ZrCuSr₂S₅ (Cmc2₁) by r²SCAN => states at the Fermi level 0.35 per eV per atom
Sn₇Rh₂La₃ (Cmmm) by r²SCAN => states at the Fermi level 0.52 per eV per atom